1. hexagonal AlV2C in No. 194, interstitial W diffusion: DFT-r2SCAN (remark: a structure wasn't relaxed in its final electronic state) magnetic moment of W at the transition state 0 μ_B, transition-state relaxation volume 21.1 Å3, shortest W–Al separation in the transition-state geometry 2.37 angstrom, shortest W–V separation in the transition-state geometry 2.47 angstrom